DFT results

## amorphous La58Si42 oxide
a learned potential results
mass per unit volume: 4.920 g/cm^3
number density: 67.038 atoms/nm³
⟨CN_cation⟩: 5.977

## amorphous Zr18.18Al18.18O63.64, point defect Sn_Al, mean over sites, Fermi level at the valence band's top, against grey Sn and fcc Al
DFT-r2SCAN results
remark: the same calculation in HSE06 failed its lab check; a learned potential made the glass
formation energy E^f[X^q] at q = +1: 2.67 eV
formation energy E^f[X^q] at q = 0: 5.69 eV
formation energy E^f[X^q] at q = -1: 8.05 eV

## amorphous Sb50Ga12Te38
r2SCAN+rVV10 results
remark: a learned potential made the glass; this method failed its lab check; its conductivities tend to be low
Allen-Feldman thermal conductivity at 100 K: 0.143 W/m-K
Allen-Feldman thermal conductivity at 150 K: 0.149 W/m-K
Allen-Feldman thermal conductivity at 200 K: 0.151 W/m-K
Allen-Feldman thermal conductivity at 250 K: 0.152 W/m-K
Allen-Feldman thermal conductivity at 400 K: 0.153 W/m-K
Allen-Feldman thermal conductivity at 500 K: 0.153 W/m-K

## amorphous Si0.93Al0.07O0.57N0.93
r2SCAN with HSE06's shift results
remark: a learned potential made the glass
calculated E_Tauc: 5.136 eV
index of refraction (n) for 633 nm light: 1.862

## amorphous Fe56Co20B16Ta8
DFT-r2SCAN results
remark: a learned potential made the glass
isochoric specific heat capacity from harmonic phonons at 100 K: 0.201 J/g·K
isochoric specific heat capacity from harmonic phonons at 150 K: 0.279 J/g·K
isochoric specific heat capacity from harmonic phonons at 200 K: 0.324 J/g·K
isochoric specific heat capacity from harmonic phonons at 250 K: 0.352 J/g·K
isochoric specific heat capacity from harmonic phonons at room temperature: 0.370 J/g·K
isochoric specific heat capacity from harmonic phonons at 400 K: 0.390 J/g·K

## amorphous 74.3TiO2–7.4Ga2O3–6.9La2O3–11.4HfO2 (mol%)
r2SCAN+rVV10 results
remark: a learned potential made the glass
isochoric specific heat capacity from harmonic phonons at 100 K: 0.196 J/g·K
isochoric specific heat capacity from harmonic phonons at 150 K: 0.306 J/g·K
isochoric specific heat capacity from harmonic phonons at 200 K: 0.394 J/g·K
isochoric specific heat capacity from harmonic phonons at 250 K: 0.459 J/g·K
isochoric specific heat capacity from harmonic phonons at room temperature: 0.508 J/g·K
isochoric specific heat capacity from harmonic phonons at 400 K: 0.570 J/g·K

## amorphous Y40O60, point defect C_i, mean over sites
DFT-HSE06 results
remark: this method failed its lab check; a learned potential made the glass
(+/-) charge transition level above the VBM: 3.44 eV
(+/-) charge transition level below the CBM: 1.71 eV
(2-/4-) charge transition level above the VBM: 4.10 eV
(2-/4-) charge transition level below the CBM: 1.05 eV
(2+/-) charge transition level above the VBM: 3.55 eV
(2+/-) charge transition level below the CBM: 1.61 eV

## amorphous Zr16.67Si16.67O66.67, point defect B_i, mean over sites
DFT-HSE06 results
remark: this method failed its lab check; a learned potential made the glass
(3+/2+) charge transition level above the VBM: 4.17 eV
(3+/2+) charge transition level below the CBM: 1.40 eV
(2+/+) charge transition level above the VBM: 3.69 eV
(2+/+) charge transition level below the CBM: 1.87 eV
(3+/+) charge transition level above the VBM: 3.93 eV
(3+/+) charge transition level below the CBM: 1.64 eV